Computed values

W5Mo (space group Cmmm)
functional: r2SCAN meta-GGA
partial DOS of W 5d states at E$_F$ per eV and W atom: 0.35
partial DOS of Mo 4d states at E$_F$ per eV and Mo atom: 0.47

MgHfIrPd (space group F-43m)
functional: r2SCAN meta-GGA
partial DOS of Hf 5d states at E$_F$ per eV and Hf atom: 0.60
partial DOS of Ir 5d states at E$_F$ per eV and Ir atom: 0.35
partial DOS of Pd 4d states at E$_F$ per eV and Pd atom: 0.25

hexagonal Ti-Rh-Pd compound Ti$_3$Rh$_2$Pd$_3$ (space group P-62m, no. 189)
functional: r2SCAN meta-GGA
partial DOS of Ti 3d states at E$_F$ per eV and Ti atom: 1.39
partial DOS of Rh 4d states at E$_F$ per eV and Rh atom: 0.29
partial DOS of Pd 4d states at E$_F$ per eV and Pd atom: 0.27

cubic Ti-V compound Ti$_3$V (space group Fm-3m, no. 225)
functional: r2SCAN meta-GGA
partial DOS of Ti 3d states at E$_F$ per eV and Ti atom: 0.76
partial DOS of V 3d states at E$_F$ per eV and V atom: 0.37

tetragonal La-Ag-Zn-Al compound La$_2$Ag$_3$Zn$_4$Al (space group P-4m2, no. 115)
functional: r2SCAN meta-GGA
partial DOS of La 5d states at E$_F$ per eV and La atom: 1.43
partial DOS of La 4f states at E$_F$ per eV and La atom: 0.13
partial DOS of Ag 4d states at E$_F$ per eV and Ag atom: 0.061
partial DOS of Zn 3d states at E$_F$ per eV and Zn atom: 0.010
partial DOS of Al 3p states at E$_F$ per eV and Al atom: 0.64

tetragonal PrCo₉Si₄ (space group I4/mcm, No. 140)
functional: r2SCAN meta-GGA
partial DOS of Pr 5d states at E$_F$ per eV and Pr atom: 0.37
partial DOS of Co 3d states at E$_F$ per eV and Co atom: 0.40
partial DOS of Si 3p states at E$_F$ per eV and Si atom: 0.22

tetragonal ZrNbO$_4$ (zirconium niobium oxide) (space group I4$_1$md, no. 109)
functional: r2SCAN meta-GGA
partial DOS of Zr 4d states at E$_F$ per eV and Zr atom: 0.15
partial DOS of Nb 4d states at E$_F$ per eV and Nb atom: 1.54
partial DOS of O 2p states at E$_F$ per eV and O atom: 0.083

monoclinic Sc$_6$GeTe$_5$ (space group C2/m, no. 12)
functional: r2SCAN meta-GGA
partial DOS of Sc 3d states at E$_F$ per eV and Sc atom: 1.15
partial DOS of Ge 4s states at E$_F$ per eV and Ge atom: 0.003
partial DOS of Ge 4p states at E$_F$ per eV and Ge atom: 0.037
partial DOS of Te 5s states at E$_F$ per eV and Te atom: 0.004
partial DOS of Te 5p states at E$_F$ per eV and Te atom: 0.058

orthorhombic Ca$_3$Ni$_6$Sb$_5$ (calcium nickel antimonide) (space group Pmmn, no. 59)
functional: r2SCAN meta-GGA
partial DOS of Ca 3d states at E$_F$ per eV and Ca atom: 0.32
partial DOS of Ni 3d states at E$_F$ per eV and Ni atom: 0.72
partial DOS of Sb 5s states at E$_F$ per eV and Sb atom: 0.026
partial DOS of Sb 5p states at E$_F$ per eV and Sb atom: 0.45

orthorhombic Fe-Ni-Al compound Fe$_3$Ni$_3$Al$_2$ (space group Pmmm, no. 47)
functional: r2SCAN meta-GGA
partial DOS of Fe 3d states at E$_F$ per eV and Fe atom: 0.70
partial DOS of Ni 3d states at E$_F$ per eV and Ni atom: 0.70
partial DOS of Al 3p states at E$_F$ per eV and Al atom: 0.24

triclinic NaPu₂F₈ (space group P1̄, No. 2)
functional: r2SCAN+U
partial DOS of Pu 6d states at E$_F$ per eV and Pu atom: 0.010
partial DOS of Pu 5f states at E$_F$ per eV and Pu atom: 3.32
partial DOS of F 2p states at E$_F$ per eV and F atom: 0.038

LaMg2AgAu4 (space group R-3m)
functional: r2SCAN meta-GGA
partial DOS of La 5d states at E$_F$ per eV and La atom: 0.85
partial DOS of La 4f states at E$_F$ per eV and La atom: 0.092
partial DOS of Ag 4d states at E$_F$ per eV and Ag atom: 0.033
partial DOS of Au 5d states at E$_F$ per eV and Au atom: 0.052

fcc Fe (space group Fm-3m, no. 225)
functional: r2SCAN meta-GGA
partial DOS of Fe 3d states at E$_F$ per eV and Fe atom: 0.63

hexagonal Hf$_4$C$_2$BiS (space group P-6m2, no. 187)
functional: r2SCAN meta-GGA
partial DOS of Hf 5d states at E$_F$ per eV and Hf atom: 0.40
partial DOS of C 2p states at E$_F$ per eV and C atom: 0.047
partial DOS of Bi 6s states at E$_F$ per eV and Bi atom: 0.021
partial DOS of Bi 6p states at E$_F$ per eV and Bi atom: 0.41
partial DOS of S 3p states at E$_F$ per eV and S atom: 0.028

trigonal VFe$_3$Si$_2$ (vanadium iron silicide) (space group P-3m1, no. 164)
functional: r2SCAN meta-GGA
partial DOS of V 3d states at E$_F$ per eV and V atom: 0.52
partial DOS of Fe 3d states at E$_F$ per eV and Fe atom: 0.28
partial DOS of Si 3p states at E$_F$ per eV and Si atom: 0.041

orthorhombic Ir$_2$TaSi (iridium tantalum silicide) (space group Cmcm, no. 63)
functional: r2SCAN meta-GGA
partial DOS of Ir 5d states at E$_F$ per eV and Ir atom: 0.43
partial DOS of Ta 5d states at E$_F$ per eV and Ta atom: 0.28
partial DOS of Si 3p states at E$_F$ per eV and Si atom: 0.14

tetragonal Mn-Fe compound Mn$_2$Fe (space group I4/mmm, no. 139)
functional: r2SCAN meta-GGA
partial DOS of Mn 3d states at E$_F$ per eV and Mn atom: 0.74
partial DOS of Fe 3d states at E$_F$ per eV and Fe atom: 0.72

cubic Ca-Zn-Ga compound Ca$_{12}$Zn$_6$Ga (space group Im-3, no. 204)
functional: r2SCAN meta-GGA
partial DOS of Ca 3d states at E$_F$ per eV and Ca atom: 0.42
partial DOS of Zn 3d states at E$_F$ per eV and Zn atom: 0.004
partial DOS of Ga 4s states at E$_F$ per eV and Ga atom: 0.007
partial DOS of Ga 4p states at E$_F$ per eV and Ga atom: 0.71

Nb4Cr2Ga3C3 (space group C2/c)
functional: r2SCAN meta-GGA
partial DOS of Nb 4d states at E$_F$ per eV and Nb atom: 0.43
partial DOS of Cr 3d states at E$_F$ per eV and Cr atom: 0.67
partial DOS of Ga 4s states at E$_F$ per eV and Ga atom: 0.020
partial DOS of Ga 4p states at E$_F$ per eV and Ga atom: 0.094
partial DOS of C 2p states at E$_F$ per eV and C atom: 0.063

monoclinic Pd-Ag-Au compound Pd$_2$Ag$_5$Au$_5$ (space group C2/m, no. 12)
functional: r2SCAN meta-GGA
partial DOS of Pd 4d states at E$_F$ per eV and Pd atom: 0.26
partial DOS of Ag 4d states at E$_F$ per eV and Ag atom: 0.047
partial DOS of Au 5d states at E$_F$ per eV and Au atom: 0.068

monoclinic Rb$_3$Mn$_2$Cl$_8$ (rubidium manganese chloride) (space group C2/m, no. 12)
functional: r2SCAN+U+rVV10
partial DOS of Mn 3d states at E$_F$ per eV and Mn atom: 0.60
partial DOS of Cl 3p states at E$_F$ per eV and Cl atom: 0.34

Sc3Ni2In4 (space group P-6)
functional: r2SCAN meta-GGA
partial DOS of Sc 3d states at E$_F$ per eV and Sc atom: 0.38
partial DOS of Ni 3d states at E$_F$ per eV and Ni atom: 0.20
partial DOS of In 5s states at E$_F$ per eV and In atom: 0.013
partial DOS of In 5p states at E$_F$ per eV and In atom: 0.14

orthorhombic TiAuB (titanium gold boride) (space group Cmcm, no. 63)
functional: r2SCAN meta-GGA
partial DOS of Ti 3d states at E$_F$ per eV and Ti atom: 0.76
partial DOS of Au 5d states at E$_F$ per eV and Au atom: 0.083
partial DOS of B 2p states at E$_F$ per eV and B atom: 0.077

monoclinic Sc-W-Mo compound ScW$_2$Mo$_8$ (space group C2/m, no. 12)
functional: r2SCAN meta-GGA
partial DOS of Sc 3d states at E$_F$ per eV and Sc atom: 0.35
partial DOS of W 5d states at E$_F$ per eV and W atom: 0.34
partial DOS of Mo 4d states at E$_F$ per eV and Mo atom: 0.44